{"compound": "GaAlN₂", "space_group": "Pmn2₁", "system": "(100) surface plane, 9.4 Å thick", "method": "GGA-PBE", "valence band maximum below the vacuum level [eV]": 5.87}
{"compound": "Pb₅S₃SeTe", "space_group": "R3m", "system": "(11-20) surface plane, 4.3 Å thick", "method": "PW91", "valence band maximum below the vacuum level [eV]": 4.68}
{"compound": "Sb₃GaSe₄Te₂", "system": "two-dimensional structure", "method": "HSEsol", "remark": "doubtful", "valence band maximum below the vacuum level [eV]": 5.56}
{"compound": "sinoite (Si₂N₂O)", "system": "(010) surface plane, 8.3 Å thick", "method": "GGA-PBE", "valence band maximum below the vacuum level [eV]": 6.75}
{"compound": "LiAsSe₂", "space_group": "C2/m", "system": "(110) surface plane, 21.6 Å thick", "method": "HSE06@PBE", "remark": "doubtful: the cells may differ in a second way, such as a distortion that only some of them made, so their differences needn't come from the stated change", "valence band maximum below the vacuum level [eV]": 5.25}
{"compound": "ZnCl₂", "space_group": "R-3m", "system": "two-dimensional structure, layer number N = 1", "method": "r2SCAN+rVV10", "valence band maximum below the vacuum level [eV]": 8.19}
{"compound": "BaSe2", "space_group": "C2/c", "system": "(010) surface, 7.2 Å film", "method": "DFT-LDA", "valence band maximum below the vacuum level [eV]": 3.87}
{"compound": "cubic BSb", "system": "(110) surface plane, 9.2 Å thick", "method": "r2SCAN+D3(BJ)", "valence band maximum below the vacuum level [eV]": 4.83}
{"compound": "SnGe₂Se₃", "space_group": "Cm", "system": "(010) surface plane, 6.0 Å thick", "method": "GGA-PBEsol", "valence band maximum below the vacuum level [eV]": 4.65}
{"compound": "BiTeI", "space_group": "P3m1", "system": "two-dimensional structure, layer number N = 1", "method": "revPBE+D3(BJ)", "remark": "doubtful", "valence band maximum below the vacuum level [eV]": 5.40}
{"compound": "LaZnSbO", "space_group": "P4/nmm", "system": "(100) surface plane, 6.3 Å thick", "method": "optB88-vdW", "valence band maximum below the vacuum level [eV]": 2.82}
{"compound": "Na₃ScCl₆", "space_group": "P2₁/c", "system": "(010) surface plane, 10.8 Å thick", "method": "r2SCAN meta-GGA", "valence band maximum below the vacuum level [eV]": 7.38}